DFT results

Compound	Space group	Case	Theory	Calculated width of the largest electronic gap close to EF [eV]	Calculated HOMO-LUMO gap [eV]
Zn₃SeTe₂	P3m1	neutral Seᵢ center, 24-atom host supercell	HSE06@PBE	1.730	1.730